First-principles data

[r2SCAN] Ruddlesden-Popper SrLa2Al2O7: Vzz at the Sr nucleus = 3.01 ×10²¹ V/m², quadrupole asymmetry parameter for strontium = 0.00, magnitude of the Sr quadrupole coupling constant = 22.2 MHz, highest-frequency Sr NQR line = 3.70 MHz, Vzz at the La nucleus = -12.2 ×10²¹ V/m², quadrupole asymmetry parameter for lanthanum = 0.00
[r2SCAN+rVV10] triclinic C10H6Cl4GaNSe2 (space group P-1, no. 2): Vzz at the N nucleus = -7.57 ×10²¹ V/m², quadrupole asymmetry parameter for nitrogen = 0.17, magnitude of the N quadrupole coupling constant = 3.74 MHz, highest-frequency N NQR line = 2.96 MHz, Vzz at the Ga nucleus = -1.94 ×10²¹ V/m², quadrupole asymmetry parameter for gallium = 0.39
[r2SCAN] tetragonal La2Au3ZnGe4 (space group P-4m2, no. 115): Vzz at the La nucleus = 4.80 ×10²¹ V/m², quadrupole asymmetry parameter for lanthanum = 0.25, magnitude of the La quadrupole coupling constant = 23.9 MHz, highest-frequency La NQR line = 5.09 MHz, Vzz at the Zn nucleus = -3.69 ×10²¹ V/m², quadrupole asymmetry parameter for zinc = 0.00
[r2SCAN] monoclinic SnSiF6 (space group C2/c, no. 15): Vzz at the Sn nucleus = -8.46 ×10²¹ V/m², quadrupole asymmetry parameter for tin = 0.17, Vzz at the Si nucleus = -2.71 ×10²¹ V/m², quadrupole asymmetry parameter for silicon = 0.76